Simulation summary

| formula | case | functional | D(E) averaged from about 0.2 eV below to about 0.2 eV above EF [states/eV per atom] |
|---|---|---|---|
| WMoTe4 | atomically thin sheet | DFT-PBE | 0.194 |